Formula	System	Functional	Remark	Result
*O3 → *O2 + *O on CO*-precovered Rh(111), 9.9 CO* nm⁻²	supercell area of 1.01 nm²	harmonic transition-state theory on r2SCAN+rVV10//rev-vdW-DF2	the same calculation in rev-vdW-DF2 missed its lab check on clean surfaces' barriers; the slab's lower magnetic state isn't used	log10 k_b (s⁻¹ per site, unit coverages) at 300 °C -5.0; common logarithm of the reaction probability per surface collision from the gas phase at 300 °C, layer blocking not included 0.0
Si3H8* → SiH3SiH2* + SiH3* on the (100) face of CoSi, Co/Si-terminated, with 8.5 Cl nm⁻² preadsorbed	supercell area of 1.17 nm²	harmonic transition-state theory on r2SCAN+rVV10//rev-vdW-DF2	the same calculation in rev-vdW-DF2 missed its lab check on clean surfaces' barriers; the surface itself rearranges; the layer rearranges into a higher form than its reference, and a lower one may exist; the energy of spin polarization is rev-vdW-DF2's; no saddle, and the path may rise further; the slab's lower magnetic state isn't used	log10 k_b (s⁻¹ per site, unit coverages) at 300 °C -3.3
Ru(hfac)(CO)2* dissociation to Ru(CO)2* + hfac* on the (0001) facet of ruthenium	hfac: hexafluoroacetylacetonate	harmonic transition-state theory on RPBE//rev-vdW-DF2	a ligand is bound by another atom than usual; the saddle has no imaginary mode on a rigid slab; the barrier may be too low, as DFT didn't follow the whole path	log10 k_b (s⁻¹ per site, unit coverages) at 300 °C 9.6
bond scission SiH3Cl* → SiH3* + Cl* on Ni/Si-terminated NiSi(111) bearing 1.9 coadsorbed dimethylaminopropoxide (dmap) per nm²	1.54 nm² cell, dmap: 1-dimethylamino-2-propoxide	harmonic transition-state theory on RPBE//rev-vdW-DF2	the layer has a lower arrangement that the search missed; the barrier may be too low, as DFT didn't follow the whole path	log10 k_b (s⁻¹ per site, unit coverages) at 300 °C 1.9; common logarithm of the reaction probability per surface collision from the gas phase at 300 °C, layer blocking not included -10.0
the reaction C2H6* → 2 CH3* on W(110)	-	harmonic transition-state theory on RPBE//rev-vdW-DF2	only an estimate, as no saddle converged	log10 k_b (s⁻¹ per site, unit coverages) at 300 °C -1.4; base-10 logarithm of the reactive sticking coefficient at 300 °C -14.1
reaction Al(CH3CH(CH2)CH3)3Cl* + Cu* → Al(CH3CH(CH2)CH3)2Cl* + Cu(CH3CH(CH2)CH3)* on Al/Cu-terminated θ-CuAl2(101)	-	harmonic transition-state theory on rev-vdW-DF2	this method missed its lab check on barriers; a bond is so stretched that an adsorbate may be little more than its pieces; only an estimate, as no saddle converged	log10 k_b (s⁻¹ per site, unit coverages) at 300 °C 2.7
the reaction CHC(O)CCHO* + O* → CC(O)CCHO* + OH* on Ir(100)	-	harmonic transition-state theory on r2SCAN+rVV10//rev-vdW-DF2	the same calculation in rev-vdW-DF2 missed its lab check on barriers	log10 k_b (s⁻¹ per site, unit coverages) at 300 °C 8.9
the reaction PF3* → PF2* + F* on Al-terminated Ni2Al3(10-11)	-	harmonic transition-state theory on rev-vdW-DF2	this method missed its lab check on barriers; no saddle, as the path falls straight to the products; further bonds break past the saddle	log10 k_b (s⁻¹ per site, unit coverages) at 300 °C 6.3; base-10 logarithm of the reactive sticking coefficient at 300 °C 0.0